{"formula": "GePb3", "sg": "Pmmn", "xc": "DFT (PBEsol)", "volume [Å³ per atom]": 36.2}
{"formula": "NbAlMo₆", "sg": "P4/mmm", "xc": "DFT (PBEsol)", "volume [Å³ per atom]": 15.5}
{"formula": "Sc₃ZrRu₄", "sg": "C2/m", "xc": "DFT (PBEsol)", "volume [Å³ per atom]": 16.1}
{"formula": "ordered Sn₀.₇₅Si₀.₂₅", "sg": "Imm2", "xc": "PET-MAD-S 1.6 (machine-learned potential)", "volume [Å³ per atom]": 31.2}
{"formula": "La₂MnPt₃As₄", "sg": "P4̄m2", "case": "ferromagnetic configuration", "xc": "DFT (PBEsol)", "volume [Å³ per atom]": 19.2}
{"formula": "Ba₂CaNAs", "sg": "P4/mmm", "xc": "DFT-LDA", "volume [Å³ per atom]": 26.9}
{"formula": "Bi₄As₂O₃", "sg": "P3̄m1", "xc": "SevenNet-l3i5+D3(BJ) (machine-learned potential)", "volume [Å³ per atom]": 20.3}
{"formula": "Cu₄AlGaO₇", "sg": "P6₃/mmc", "xc": "SevenNet-0 (machine-learned potential)", "volume [Å³ per atom]": 11.0}